First-principles data

With hybrid DFT (HSE06), we obtain for N_i point defect near the SiO2-on-Si3N4 interface (5.9 Å inside a-Si3N4 from interface 1, Si coordination number 3 (q = +1) and 3 (q = -1)) (remark: one site in one model; the glass itself may hold the carrier; the defect moves or rebonds away from this site; this method missed its lab check) a +1/0 trap level above the valence band edge of amorphous Si3N4 of 0.77 eV, a separation between the amorphous Si3N4 conduction-band edge and the +1/0 trap level, EC − Et of 3.67 eV, a +1/0 trap level above the valence band edge of amorphous SiO2 of 3.18 eV and a separation between the amorphous SiO2 conduction-band edge and the +1/0 trap level, EC − Et of 4.29 eV.